Computed values

| Formula | Symmetry | Case | Method | Remark | Result |
|---|---|---|---|---|---|
| Co7Cu3 | Amm2, No. 38 | uniaxial [010] strain of +1% | GGA-PBEsol | - | density of states within about 0.2 eV of the Fermi level 0.802 states/eV per atom; spin polarisation near the Fermi level -55.77 %; largest spin moment on one atom 1.644 μB; energy relative to the unstrained cell 0.970 meV/atom; uniaxial stress, positive in tension 2.711 GPa |
| Cu | Fm-3m | -3% biaxial strain in the (110) plane | GGA-PBEsol | - | density of states within about 0.2 eV of the Fermi level 0.304 states/eV per atom; mean Fermi velocity 10.78 10⁵ m/s |
| Nb6AlSb | Pm-3, No. 200 | uniaxially strained by +1.5% along [111], zero transverse strain | SCAN | - | density of states within about 0.2 eV of the Fermi level 1.315 states/eV per atom |
| γ-PtBi2 | - | ε_biax = -4.5% in the (0001) plane | r²SCAN | doubtful | density of states within about 0.2 eV of the Fermi level 0.272 states/eV per atom; energy relative to the unstrained cell 38.77 meV/atom |
| Cu3HgC | Pm-3m, No. 221 | ε_biax = -2.4% in the (001) plane | r²SCAN | - | density of states within about 0.2 eV of the Fermi level 0.278 states/eV per atom |
| BaMnAu2 | P4/mmm, No. 123 | - | r²SCAN | - | density of states within about 0.2 eV of the Fermi level 0.645 states/eV per atom; mean Fermi velocity 5.096 10⁵ m/s; spin polarisation near the Fermi level -39.25 %; largest spin moment on one atom 4.348 μB |
| TaNi3Cu3Ga | Pmmm, No. 47 | uniaxial [100] strain of -2.4% | AM05 | - | density of states within about 0.2 eV of the Fermi level 1.042 states/eV per atom |
| D022 VNi3 | I4/mmm, No. 139 | at p = 6 GPa | DFT-LDA | - | density of states within about 0.2 eV of the Fermi level 0.628 states/eV per atom; mean Fermi velocity 2.866 10⁵ m/s |
| LiRhPtBi | F-43m, No. 216 | at p = 3 GPa | WC | doubtful: the average over energy may be far from the value at the Fermi level itself, and can even change the other way | density of states within about 0.2 eV of the Fermi level 0.874 states/eV per atom |
| hexagonal LuSi2 | - | ε_biax = +1% in the (0001) plane | r²SCAN | - | density of states within about 0.2 eV of the Fermi level 0.529 states/eV per atom; mean Fermi velocity 7.329 10⁵ m/s; energy relative to the unstrained cell 2.326 meV/atom; mean in-plane stress, positive in tension 2.159 GPa |
| Hf2TiCN2 | P3m1 | +1% biaxial strain in the (11-20) plane | PW91 | - | density of states within about 0.2 eV of the Fermi level 0.314 states/eV per atom |
| NiHgF3 | Pm-3m | - | WC | - | density of states within about 0.2 eV of the Fermi level 0.479 states/eV per atom; spin polarisation near the Fermi level -4.54 %; largest spin moment on one atom 1.712 μB |
| GeGa2Te4 | R3m, No. 160 | - | rVV10 | doubtful | density of states within about 0.2 eV of the Fermi level 0.300 states/eV per atom |
| IrTe2 | P-3m1 | +1.5% biaxial strain in the (11-20) plane | rev-vdW-DF2 | - | density of states within about 0.2 eV of the Fermi level 0.661 states/eV per atom; mean Fermi velocity 4.835 10⁵ m/s; energy relative to the unstrained cell 2.721 meV/atom; mean in-plane stress, positive in tension 1.114 GPa |
| VNiTa2Si2 | Amm2, No. 38 | at p = 6 GPa | DFT-LDA | - | density of states within about 0.2 eV of the Fermi level 0.640 states/eV per atom |
| TaVWN3 | Amm2, No. 38 | uniaxial [001] strain of +1.2% | r²SCAN | - | density of states within about 0.2 eV of the Fermi level 0.426 states/eV per atom; energy relative to the unstrained cell 2.552 meV/atom; uniaxial stress, positive in tension 6.925 GPa |